Computed values

| Formula | Case | Functional | Remark | Result |
|---|---|---|---|---|
| amorphous HfO2 with 6.7 OH per 100 Å² of surface | tris(methylcyclopentadienyl)yttrium adsorbed, slab cell with a surface area of 1.19 nm² | transition-state theory on r²SCAN+rVV10 | not checked against measurements; crowded by its periodic images; one patch of a glass that a learned potential made | Arrhenius E_des for intact molecular desorption at 250 °C 1.53 eV; base-10 logarithm of the Arrhenius A factor for non-dissociative desorption in s⁻¹ at 250 °C 19.7; log10[k_des,mol (s⁻¹)] at 150 °C 1.4; log10[k_des,mol (s⁻¹)] at 250 °C 5.0; log10[k_des,mol (s⁻¹)] at 350 °C 7.3; log10[k_des,mol (s⁻¹)] at 450 °C 9.0 |
| α-cristobalite SiO2(101) surface with 4.9 Cl atoms per nm² | bis(ethylbenzene)molybdenum adsorbed, slab cell with a surface area of 1.63 nm² | transition-state theory on optB88-vdW//r²SCAN+rVV10 | not checked against measurements | Arrhenius E_des for intact molecular desorption at 250 °C 0.77 eV; log10[k_des,mol (s⁻¹)] at 150 °C 8.8; log10[k_des,mol (s⁻¹)] at 250 °C 10.6; log10[k_des,mol (s⁻¹)] at 350 °C 11.8; log10[k_des,mol (s⁻¹)] at 450 °C 12.6 |
| bare (110) face of tungsten | H2 adsorbed on a full inhibitor layer of aniline (bound by aniline → C6H6N* + ½ H2; 2.7 per nm²), slab cell with a surface area of 1.48 nm² | transition-state theory on optB88-vdW//r²SCAN+rVV10 | r2SCAN+rVV10 missed its lab check on layers' densities and losses | Arrhenius E_des for intact molecular desorption at 250 °C 0.00 eV; log10[k_des,mol (s⁻¹)] at 150 °C 12.6; log10[k_des,mol (s⁻¹)] at 250 °C 12.6; log10[k_des,mol (s⁻¹)] at 350 °C 12.6; log10[k_des,mol (s⁻¹)] at 450 °C 12.5 |
| bare Ru(0001) | bis(ethylcyclopentadienyl)ruthenium adsorbed on a full inhibitor layer of (3-aminopropyl)triethoxysilane (bound by APTES → SiC9H22NO3* + ½ H2; 1.3 per nm²), 1.57 nm² cell | transition-state theory on rev-vdW-DF2//r²SCAN+rVV10 | not checked against measurements; with estimated vibrations | Arrhenius E_des for intact molecular desorption at 250 °C 0.71 eV; log10[k_des,mol (s⁻¹)] at 150 °C 9.7; log10[k_des,mol (s⁻¹)] at 250 °C 11.4; log10[k_des,mol (s⁻¹)] at 350 °C 12.5 |